First-principles data

[B2GP-PLYP-D3(BJ)//ωB97X-D3(BJ)] the gas-phase dissociative electron attachment e⁻ + RuF2Cl → RuF2 + Cl⁻ (remark: not checked against measurements): thermochemical reaction threshold ΔE(0 K) = -1.13 eV